DFT results

* a-LuScO3/GaN: r²SCAN (remark: a learned potential made the glass) volumetric mass density of the gate dielectric 6.687 g/cc, insulator's high-frequency relative permittivity ε∞ 3.923
* a-Tm2O3/1L-WS2: r²SCAN (remark: a learned potential made the glass; this method failed its lab check) volumetric mass density of the gate dielectric 8.942 g/cc, insulator's high-frequency relative permittivity ε∞ 3.737
* a-Ga0.8Ti0.2O1.16N0.29/SiGe3: r²SCAN (remark: a learned potential made the glass; this method failed its lab check) volumetric mass density of the gate dielectric 4.739 g/cc, insulator's high-frequency relative permittivity ε∞ 4.139
* a-Hf2Ta2O9/Si: r²SCAN (remark: a learned potential made the glass; this method failed its lab check) volumetric mass density of the gate dielectric 7.559 g/cc, insulator's high-frequency relative permittivity ε∞ 3.904
* a-B0.7Si0.3O1.65/4H-SiC: r²SCAN (remark: a learned potential made the glass) volumetric mass density of the gate dielectric 1.842 g/cc, insulator's high-frequency relative permittivity ε∞ 2.038
* a-B0.9Hf0.1O1.55/Si: r²SCAN (remark: a learned potential made the glass; this method failed its lab check) volumetric mass density of the gate dielectric 2.392 g/cc, insulator's high-frequency relative permittivity ε∞ 2.153
* a-Sr0.6Si0.4O1.02N0.25/GaN: r²SCAN (remark: a learned potential made the glass) volumetric mass density of the gate dielectric 3.828 g/cc, insulator's high-frequency relative permittivity ε∞ 3.045
* a-Si0.7Y0.3O1.35N0.34/GaN: r²SCAN (remark: a learned potential made the glass) volumetric mass density of the gate dielectric 3.299 g/cc, insulator's high-frequency relative permittivity ε∞ 2.968